First-principles data

## SiO₂(101) (α-cristobalite, 4.9 single silanols/nm²), band of the Si-O stretch of O bonded to Si and Zr (mixed with the Zr-O stretch of O bonded to Si and Zr; one mode per cell) at the reacting site after the step Zr-O-H* + HfCl4 → Zr-O-HfCl3* + HCl (earlier: ZrCl4 binds at O-H and loses Cl as HCl, then H2O replaces the grafted group's Cl with OH, releasing HCl (three times)), 1.6 nm² surface cell
r²SCAN+rVV10 results
remark: such values missed their lab check in r2SCAN+rVV10; the product may have lower forms
harmonic vibrational wavenumber ν̃: 1014 cm-1
harmonic wavenumber after deuteration (H → D): 1017 cm-1